First-principles data

the study of a magnetic slab (r2SCAN) run on CuMnS2 [I-42d] finished: rise of the most magnetic element's moment at the face = -0.21 μB
the study of a magnetic slab (r2SCAN) run on monoclinic Ta₃NbMn₄Co₈Sb₈ [C2, #5] finished: rise of the most magnetic element's moment at the face = -0.03 μB
the study of a magnetic slab (r2SCAN) run on orthorhombic Mn₂AsTe [Pna2₁, #33] finished: rise of the most magnetic element's moment at the face = -0.08 μB
the study of a magnetic slab (r2SCAN) run on orthorhombic Mn₂AlTe₄ [Pnma, #62], face: (1 0 0) finished: rise of the most magnetic element's moment at the face = -0.18 μB
the study of a magnetic slab (r2SCAN) run on monoclinic ordered CoSe₀.₅S₁.₅ [Pm, #6], face: (1 1 0) finished: rise of the most magnetic element's moment at the face = 0.03 μB